First-principles data

Crystal, Space group, Method, Result, experiment
cubic Sr2Pt, "Fm-3m, no. 225", DFT (r2SCAN), average volume of strontium atoms by Bader partitioning 23.5 Å³; average volume of platinum atoms by Bader partitioning 52.3 Å³, -
VOs, Pm-3m, DFT (r2SCAN), electronic density of states N(EF) with SO coupling 0.80 per eV per atom; cohesive energy with SOC 6.53 eV per atom, -
tetragonal Cs5AgI4, "I4/mmm, no. 139", r2SCAN+rVV10, NN Cs–Ag separation 3.77 angstrom; NN Cs–I separation 3.82 angstrom, -
tetragonal LiUN2, "I41/amd, no. 141", DFT (r2SCAN), maximum sphere-projected spin moment 0.95 μB, -
trigonal Sm2O2Se, "P-3m1, no. 164", DFT (r2SCAN), valence-band separation Ev1 − Ev2 0.00 eV, -
rhombohedral silver aluminium selenide (AgAlSe2), "R-3m, no. 166", DFT (r2SCAN), calculated VBM–CBM gap 1.35 eV, "AgAlSe2 (chalcopyrite, I-42d): band gap 2.55 eV"
orthorhombic BaSrPb2O6, "Pmc21, no. 26", DFT (r2SCAN), average volume of barium atoms by Bader partitioning 22.8 Å³; average volume of strontium atoms by Bader partitioning 16.9 Å³; average volume of lead atoms by Bader partitioning 13.6 Å³; average volume of oxygen atoms by Bader partitioning 14.4 Å³, -
rhombohedral CaHg2TeO6, "R-3, no. 148", r2SCAN shifted to the HSE06 gap, refractive index perpendicular to the c axis at 589 nm 2.23; real part of the refractive index for E ∥ c at 589 nm 2.08, -